Crystal; Space group; Case; Theory; Formation energy [eV]
cubic Mg21Ti6O26; Fm-3m; neutral Ti vacancy, titanium-rich environment; r²SCAN; 0.88
α-WB; I41/amd; neutral W vacancy, W-rich; r²SCAN; 1.26
antifluorite potassium oxide; Fm-3m; neutral K vacancy, potassium-rich environment; r²SCAN+rVV10; 1.99
monoclinic Ti2Si2O7; C2/m; neutral Ti vacancy, titanium-rich environment; r²SCANh; 3.98
rhombohedral LaCuO3; -; neutral O vacancy, oxygen-rich environment; r²SCAN; 1.49
cubic K2CdOsO6; Fm-3m; neutral O vacancy, oxygen-rich environment; r²SCAN; 1.68
cubic K3BaTa2W2O12; Pn-3m; neutral O vacancy, oxygen-rich environment; r²SCAN; 6.76
tetragonal Zr3GeO8; I-42m; neutral O vacancy, oxygen-rich environment; r²SCAN; 4.39
monoclinic SnAs2O7; C2; neutral O vacancy, oxygen-rich environment; r²SCAN; 2.43
orthorhombic Sr9In2As6Te3; Aem2; neutral Te vacancy, tellurium-rich environment; r²SCAN+rVV10; 4.33
rhombohedral CdAlSbS; R3m; neutral S vacancy, sulfur-rich environment; r²SCAN+rVV10; 3.49
hexagonal La3MnSi5; P-62m; neutral Mn vacancy, manganese-rich environment; r²SCAN; 0.57
Ca16Si3Sb2Te7; P1; neutral Te vacancy, Te-rich; r²SCAN; 4.24
InZr2N2; P4/nmm; neutral In vacancy, In-rich; r²SCAN; 0.99
pyrochlore yttrium pyrogermanate; -; neutral O vacancy, oxygen-rich environment; HSE; 5.31
Ba8Ag2As2Se3S; P-4m2; neutral Ag vacancy, Ag-rich; r²SCAN; -0.19
monoclinic MgSc4Al6O16; Cm; neutral O vacancy, oxygen-rich environment; r²SCAN; 6.71
Sr4Cd2As2Se3; P-3m1; neutral Se vacancy, Se-rich; r²SCAN+rVV10; 5.19
D023 MnPd3; I4/mmm; neutral Mn vacancy, manganese-rich environment; r²SCAN; 2.73
rhombohedral Tl2CaTe2; R-3m; neutral Ca vacancy, calcium-rich environment; r²SCAN+rVV10; 3.65
tetragonal Pa2N3F; P42/mcm; neutral N vacancy, nitrogen-rich environment; r²SCAN; 2.98
monoclinic NbSbO5; P21/c; neutral O vacancy, oxygen-rich environment; GGA-PBEsol; 2.37
trigonal ZnHfN2; P3m1; neutral Hf vacancy, hafnium-rich environment; r²SCAN; 10.43
hexagonal nickel tellurite; P63; neutral O vacancy, oxygen-rich environment; r²SCAN+U; 3.54